Computed values

compound & symmetry & case & method & result \\
\hline
TiNbIr$_6$ & P4/mmm, No. 123 & - & OFR2 & density of states within about 0.2 eV of the Fermi level 0.507 states/eV per atom \\
SnTe2 & P63/mmc & on the lattice of TiTe2 & LDA & density of states within about 0.2 eV of the Fermi level 0.741 states/eV per atom \\
Ni$_2$GaAl & P4/mmm, No. 123 & - & MS-PBEl & density of states within about 0.2 eV of the Fermi level 0.427 states/eV per atom; mean Fermi velocity 6.954 10⁵ m/s; energy relative to the Fm-3m structure 2.41 meV/atom \\
CaCuGeH & P4/nmm, No. 129 & - & SCAN & density of states within about 0.2 eV of the Fermi level 0.324 states/eV per atom \\
Ti$_2$CN & Pnnm, No. 58 & lattice fixed to that of Zr$_2$CN & GGA-PBEsol & density of states within about 0.2 eV of the Fermi level 0.431 states/eV per atom \\
Nb$_2$PtAl$_3$ & Cmmm, No. 65 & (001) in-plane biaxial strain of -1% & GGA-PBEsol & density of states within about 0.2 eV of the Fermi level 0.299 states/eV per atom; energy relative to the unstrained cell 2.783 meV/atom; mean in-plane stress, positive in tension -2.995 GPa \\
MgSm2Y & P4mm & - & HSE & density of states within about 0.2 eV of the Fermi level 0.682 states/eV per atom; spin polarisation near the Fermi level 9.93 %; shear modulus (Hill average) 15.24 GPa; Young's modulus (Hill average) 36.29 GPa; elastic constant C11 33.30 GPa; elastic constant C12 10.95 GPa \\
ReB$_3$ & R-3m, No. 166 & - & r2SCAN+SOC & density of states within about 0.2 eV of the Fermi level 0.320 states/eV per atom \\